First-principles data

Formula & Symmetry & Case & Theory & Remark & Result \\
\hline
ThRh4B4 & P42/nmc & - & HSE06 hybrid DFT & - & electronic DOS in a window of about ±0.4 eV centered on the Fermi energy 0.295 states/eV per atom \\
tetragonal AgNi$_3$Co$_4$ & No. 115 & neutral vacant Ni site (next to 4 Ag, 4 Co and 4 Ni), 32-atom host supercell & r2SCAN meta-GGA & - & electronic DOS in a window of about ±0.4 eV centered on the Fermi energy 0.959 states/eV per atom; spin polarisation near the Fermi level -70.53 %; cell spin magnetic moment 36.65 μB; maximum atom-resolved spin moment 2.007 μB \\
rhombohedral RuLa$_2$Si & No. 160 & neutral vacant Ru site, 28-atom host supercell & r2SCAN meta-GGA & doubtful: the average over energy may be far from the value at the Fermi level itself, and can even change the other way & electronic DOS in a window of about ±0.4 eV centered on the Fermi energy 0.993 states/eV per atom \\
Ta2Nb3Au & Cmmm & - & optB88-vdW & - & electronic DOS in a window of about ±0.4 eV centered on the Fermi energy 0.988 states/eV per atom \\
trigonal Zr$_6$CN & No. 163 & neutral vacant N site, 32-atom host supercell & r2SCAN-L & - & electronic DOS in a window of about ±0.4 eV centered on the Fermi energy 0.921 states/eV per atom \\
Nb2Co12P7 & P-6 & - & DFT (PBEsol) & - & electronic DOS in a window of about ±0.4 eV centered on the Fermi energy 0.913 states/eV per atom; spin polarisation near the Fermi level -13.77 %; maximum atom-resolved spin moment 0.580 μB \\
tetragonal ordered Si$_{0.5}$Sn$_{0.5}$ & No. 119 & Ge-for-Sn substitution (next to 4 Sn), x_Ge = 10% & DFT-LDA & - & electronic DOS in a window of about ±0.4 eV centered on the Fermi energy 0.064 states/eV per atom \\
Nb7Mo5 & Cmmm & - & r2SCAN+SOC & - & electronic DOS in a window of about ±0.4 eV centered on the Fermi energy 0.817 states/eV per atom \\
Ni3In & Pm-3m & Si substituting for Ni, 1 in 24 & optPBE-vdW & - & electronic DOS in a window of about ±0.4 eV centered on the Fermi energy 1.045 states/eV per atom; maximum atom-resolved spin moment 0.002 μB \\
triclinic IrLa$_6$P$_2$Se$_3$ & No. 2 & - & r2SCAN meta-GGA & - & electronic DOS in a window of about ±0.4 eV centered on the Fermi energy 0.536 states/eV per atom \\
tetragonal Cd$_2$Au$_4$Ca & No. 139 & - & MS-B86bl & - & electronic DOS in a window of about ±0.4 eV centered on the Fermi energy 0.302 states/eV per atom \\
cubic Ga$_3$AlRh$_4$Li$_8$ & No. 215 & - & SCAN & - & electronic DOS in a window of about ±0.4 eV centered on the Fermi energy 0.301 states/eV per atom \\
YScZn6 & P4/mmm & neutral Y-on-Sc antisite, 32-atom cell & r2SCAN+SOC & - & electronic DOS in a window of about ±0.4 eV centered on the Fermi energy 0.275 states/eV per atom \\
LiYbW2O8 & P2/c & - & HSE12s & - & electronic DOS in a window of about ±0.4 eV centered on the Fermi energy 0.233 states/eV per atom \\
CoAl3 & P63/mmc & neutral Al-on-Co antisite, 32-atom cell & OFR2 & - & electronic DOS in a window of about ±0.4 eV centered on the Fermi energy 0.330 states/eV per atom \\
trigonal Rh$_3$Y$_2$Mg & No. 164 & Ir-for-Rh substitution (next to 4 Mg and 4 Y), 1 out of 18 & DFT (PBEsol) & - & electronic DOS in a window of about ±0.4 eV centered on the Fermi energy 0.357 states/eV per atom \\
trigonal InNi$_8$Sc$_3$ & No. 156 & neutral vacant Ni site (site 1 of 4), 36-atom host supercell & DFT-LDA & - & electronic DOS in a window of about ±0.4 eV centered on the Fermi energy 0.819 states/eV per atom \\
tetragonal Zn$_4$FeSc$_5$ & No. 123 & Al-for-Zn substitution (next to 8 Sc and 6 Zn), 1 out of 16 & r2SCAN meta-GGA & - & electronic DOS in a window of about ±0.4 eV centered on the Fermi energy 0.678 states/eV per atom \\
SrMgPd & Pnma & - & DFT (PBEsol) & - & electronic DOS in a window of about ±0.4 eV centered on the Fermi energy 0.432 states/eV per atom; polycrystalline shear modulus in the Voigt-Reuss-Hill approximation 23.13 GPa; modulus of elasticity (Hill average) 59.69 GPa; Hill-averaged Poisson ratio 0.290; longitudinal sound velocity v$_l$ (polycrystalline) 3.953 km s⁻¹; aggregate shear-wave velocity V$_S$ 2.148 km s⁻¹ \\
tetragonal Mo$_2$V$_5$Nb & No. 139 & neutral vacant Nb site, 32-atom host supercell & rVV10 & - & electronic DOS in a window of about ±0.4 eV centered on the Fermi energy 1.321 states/eV per atom \\
tetragonal Cu$_2$NiMn & No. 119 & neutral Cu-on-Ni antisite, 32-atom host supercell & DFT (PBEsol) & - & electronic DOS in a window of about ±0.4 eV centered on the Fermi energy 0.465 states/eV per atom; spin polarisation near the Fermi level -4.78 %; cell spin magnetic moment 31.7 μB; maximum atom-resolved spin moment 3.386 μB \\
hexagonal ZrO & No. 189 & P-for-O substitution, 1 out of 18 & BEEF-vdW & - & electronic DOS in a window of about ±0.4 eV centered on the Fermi energy 0.111 states/eV per atom \\
monoclinic NbZrTe$_4$ & No. 12 & - & r2SCAN+D3(BJ) & - & electronic DOS in a window of about ±0.4 eV centered on the Fermi energy 0.531 states/eV per atom \\
monoclinic Ir$_2$Ca$_3$B & No. 15 & neutral vacant B site, 24-atom host supercell & HSE06 hybrid DFT & - & electronic DOS in a window of about ±0.4 eV centered on the Fermi energy 0.346 states/eV per atom \\
tetragonal Al$_2$NiRu$_2$ & No. 107 & neutral Al-on-Ru antisite (next to 8 Al, 1 Ni and 5 Ru), 25-atom host supercell & DFT-LDA & - & electronic DOS in a window of about ±0.4 eV centered on the Fermi energy 0.919 states/eV per atom \\
tetragonal Y$_2$LaMg$_5$ & No. 139 & neutral La-on-Y antisite, 40-atom host supercell & HISS & - & electronic DOS in a window of about ±0.4 eV centered on the Fermi energy 0.554 states/eV per atom \\
tetragonal Au$_3$Mg$_5$ & No. 140 & Zn-for-Au substitution (next to 10 Mg), x_Zn = 16.7% & DFT (PBEsol) & doubtful & electronic DOS in a window of about ±0.4 eV centered on the Fermi energy 0.248 states/eV per atom \\
tetragonal Ga$_2$Ba$_3$ & No. 127 & - & HSE06 hybrid DFT & - & electronic DOS in a window of about ±0.4 eV centered on the Fermi energy 0.939 states/eV per atom \\
cubic BiPtHf$_6$ & No. 200 & Pd-for-Pt substitution, 1 out of 4 & r2SCAN+rVV10 & - & electronic DOS in a window of about ±0.4 eV centered on the Fermi energy 0.781 states/eV per atom \\
MoPd2Ge3 & Pmc21 & - & DFT (PBEsol) & - & electronic DOS in a window of about ±0.4 eV centered on the Fermi energy 0.302 states/eV per atom; polycrystalline shear modulus in the Voigt-Reuss-Hill approximation 78.06 GPa; modulus of elasticity (Hill average) 203.1 GPa; Hill-averaged Poisson ratio 0.301; longitudinal sound velocity v$_l$ (polycrystalline) 5.400 km s⁻¹; aggregate shear-wave velocity V$_S$ 2.882 km s⁻¹ \\
tetragonal In$_3$AuMg$_{12}$ & No. 123 & Tl-for-In substitution (site 1 of 2), 1 out of 6 & WC & - & electronic DOS in a window of about ±0.4 eV centered on the Fermi energy 0.423 states/eV per atom \\
rhombohedral In$_6$Cu$_7$ & No. 166 & Hg-for-In substitution (16-fold site), 1 out of 24 & BEEF-vdW & - & electronic DOS in a window of about ±0.4 eV centered on the Fermi energy 0.343 states/eV per atom \\